Calculated properties

Q: What does r²SCAN give for NaSr2InI2Br4 [P1]?
A: The mean atomic volume is 39 A^3/atom.

Q: What does LDA give for orthorhombic TaRuIrRh [Pmmm]?
A: The mean atomic volume is 14 A^3/atom.